optB88-vdW//rev-vdW-DF2 predicts that the reaction N2O* → NO* + N* on Ir(111) precovered with 1.9 (MeCp) per nm² (1.61 nm² cell) (remark: not checked against measurements) has a reaction energy for separately adsorbed reactants and products of -0.95 eV.
r2SCAN+rVV10//rev-vdW-DF2 predicts that the reaction CH3OH* → CH2OH* + H* on Rh(211) precovered with 5.6 Cl per nm² (1.07 nm² cell) (remark: not checked against measurements; the slab's lower magnetic state isn't used) has a reaction energy for separately adsorbed reactants and products of 0.19 eV.